{"compound": "Ti(C6H6)/C49-TiSi2(021) (Si-terminated, a < c < b)", "method": "r2SCAN+rVV10//rev-vdW-DF2", "remark": "the same calculation in rev-vdW-DF2 missed its lab check", "formation energy (against Ti(s), CH4(g) and H2(g)) [eV]": 4.34}